Simulation summary

compound; system; functional; remark; reaction threshold energy from thermochemistry at 0 K [eV]
gas-phase ion-pair formation e⁻ + TiCl4(py) → TiCl3(py)⁺ + Cl⁻ + e⁻; py: pyridine; B2GP-PLYP-D3(BJ)//ωB97X-D3(BJ); not checked against measurements; 6.39
gas-phase dissociative ionization e⁻ + Si(NEtMe)(OMe)2 → Si(OMe)2⁺ + NEtMe + 2 e⁻; -; CCSD(T)//ωB97X-D3(BJ); not checked against measurements; 10.54